Calculated properties

La2YRhPd2Sn3, (010)-oriented film, ~13 Å thick ({10-10} of the parent hexagonal lattice), outermost La replaced by Lu by DFT-HSE06 => density of states N(E) averaged over approximately EF ± 0.2 eV 0.425 states/eV per atom
tetragonal La6Sn3O2(101) slab (space group I4/mmm, no. 139), 9.5 Å slab by DFT-PBEsol => density of states N(E) averaged over approximately EF ± 0.2 eV 0.791 states/eV per atom
Mg2Ir3Sb, (10-10) film, about 8 Å thick (on the ordered crystal's own axes), with Zn for the outermost Mg by DFT-r2SCAN => density of states N(E) averaged over approximately EF ± 0.2 eV 0.573 states/eV per atom
Ni5GeAs2, (001)-oriented film, film thickness ~11 Å, plane indexed on the ordered lattice, P replacing the outermost As atoms by DFT-r2SCAN => density of states N(E) averaged over approximately EF ± 0.2 eV 0.576 states/eV per atom
orthorhombic MoCoP(100) slab (space group Pnma, no. 62), 11.5 Å slab by DFT-r2SCAN => density of states N(E) averaged over approximately EF ± 0.2 eV 0.790 states/eV per atom
RuCuAl4, (100)-oriented film, thickness t ≈ 12 Å by DFT-PBEsol (remark: doubtful) => density of states N(E) averaged over approximately EF ± 0.2 eV 0.406 states/eV per atom
orthorhombic NbVMo2B4(010) slab (space group Amm2, no. 38), 6.3 Å slab by DFT-HSE06 => density of states N(E) averaged over approximately EF ± 0.2 eV 0.369 states/eV per atom
Co4NiIn5 (space group P4/mmm), (110) surface, 8.7 Å film by DFT-PBEsol => density of states N(E) averaged over approximately EF ± 0.2 eV 0.907 states/eV per atom, spin polarisation of the electronic states near the Fermi level -24.50 %
BaMg (space group P4/mmm), (101) surface, 12.1 Å film by DFT-HSE06 => density of states N(E) averaged over approximately EF ± 0.2 eV 0.842 states/eV per atom
PdSeS (space group P3m1) by DFT (LDA) => density of states N(E) averaged over approximately EF ± 0.2 eV 0.378 states/eV per atom, mean magnitude of the group velocity on the Fermi surface 4.802 10⁵ m/s
monoclinic Au2CuSn4 (space group C2/m, no. 12) by rev-vdW-DF2 => density of states N(E) averaged over approximately EF ± 0.2 eV 0.337 states/eV per atom
cubic NbNiSn(110) slab (space group F-43m, no. 216), 12.6 Å slab by mBEEF => density of states N(E) averaged over approximately EF ± 0.2 eV 0.623 states/eV per atom